Computed values

r²SCAN predicts that a neutral Te vacancy (site 1 of 3) in Zn4STe3 [P1] (32-atom cell) has a mean outward NN displacement Δr around the defect of -0.189 angstrom and a largest displacement magnitude among host-lattice atoms of 0.882 angstrom.

r²SCAN predicts that a neutral vacant Al site (VAl) (site 1 of 2) in ordered Al2Ge0.5Si0.5O5 [Amm2, no. 38] (48 atoms/cell) has a mean outward NN displacement Δr around the defect of 0.169 angstrom and a largest displacement magnitude among host-lattice atoms of 0.263 angstrom.

r²SCAN gives neutral antisite Sb on the P sublattice (SbP) in B4PAs2Sb [R3m, no. 160] (32 atoms/cell) a mean outward NN displacement Δr around the defect of 0.170 angstrom and a largest displacement magnitude among host-lattice atoms of 0.229 angstrom.

r²SCAN predicts that neutral antisite As on the Zr sublattice (AsZr) in half-Heusler IrZrAs [F-43m, no. 216] (48 atoms/cell) has a mean outward NN displacement Δr around the defect of -0.121 angstrom and a largest displacement magnitude among host-lattice atoms of 0.121 angstrom.

r²SCAN+D3(BJ) gives a neutral vacant Hf site (VHf) in HfSbSe4 [C2/m, no. 12] (36 atoms/cell) a mean outward NN displacement Δr around the defect of 0.052 angstrom and a largest displacement magnitude among host-lattice atoms of 0.138 angstrom.

r²SCAN predicts that neutral antisite Ge on the Si sublattice (GeSi) (site 2 of 5) in ordered Ge0.125Si0.875 [Pmma, no. 51] (32 atoms/cell) has a mean outward NN displacement Δr around the defect of 0.034 angstrom and a largest displacement magnitude among host-lattice atoms of 0.036 angstrom.

GGA-PBEsol predicts that a neutral vacant Mn site (VMn) in CuAu5Mn [P4/mmm, no. 123] (28 atoms/cell) has a mean outward NN displacement Δr around the defect of -0.021 angstrom and a largest displacement magnitude among host-lattice atoms of 0.024 angstrom.

r²SCAN predicts that neutral antisite Se on the S sublattice (SeS) (site 1 of 2) in Zn3Cd3S4Se2 [P1, no. 1] (36 atoms/cell) has a mean outward NN displacement Δr around the defect of 0.089 angstrom and a largest displacement magnitude among host-lattice atoms of 0.098 angstrom.

r²SCAN predicts that neutral antisite Si on the Mo sublattice (Si_Mo) in MoW2VSi8 [P4/mmm, no. 123] (48 atoms/cell) has a mean outward NN displacement Δr around the defect of 0.044 angstrom and a largest displacement magnitude among host-lattice atoms of 0.050 angstrom.

GGA-PBEsol gives a neutral vacant Ni site (VNi) (site 6 of 7) in GaNi14Ir [Amm2, no. 38] (48 atoms/cell) a mean outward NN displacement Δr around the defect of -0.029 angstrom and a largest displacement magnitude among host-lattice atoms of 0.083 angstrom.

r²SCAN predicts that a neutral Bi-on-W antisite in Bi2WO6 [P42/mnm] (36-atom cell) has a mean outward NN displacement Δr around the defect of 0.176 angstrom and a largest displacement magnitude among host-lattice atoms of 0.202 angstrom.

r²SCAN gives neutral antisite Ti on the Ge sublattice (Ti_Ge) in VTi2Ge2 [P4/mbm, no. 127] (30 atoms/cell) a mean outward NN displacement Δr around the defect of 0.034 angstrom and a largest displacement magnitude among host-lattice atoms of 0.073 angstrom.

r²SCAN gives a neutral vacant O site (VO) (3-fold site) in InAgSeO5 [C2/c, no. 15] (32 atoms/cell) a mean outward NN displacement Δr around the defect of -0.385 angstrom and a largest displacement magnitude among host-lattice atoms of 0.982 angstrom.

r²SCAN gives a neutral vacant Nb site (VNb) (site 4 of 4) in ordered Ta0.25Nb0.75As0.125P0.875 [Amm2, no. 38] (32 atoms/cell) a mean outward NN displacement Δr around the defect of -0.040 angstrom and a largest displacement magnitude among host-lattice atoms of 0.117 angstrom.

r²SCAN predicts that neutral antisite In on the Ga sublattice (InGa) (site 2 of 3) in Ga3In3As4Sb2 [Pm, no. 6] (24 atoms/cell) has a mean outward NN displacement Δr around the defect of 0.115 angstrom and a largest displacement magnitude among host-lattice atoms of 0.135 angstrom.

GGA-PBEsol predicts that neutral antisite Ti on the Fe sublattice (TiFe) in Al2Pt2FeMnTi2 [P-4m2, no. 115] (32 atoms/cell) (remark: doubtful) has a mean outward NN displacement Δr around the defect of 0.076 angstrom and a largest displacement magnitude among host-lattice atoms of 0.086 angstrom.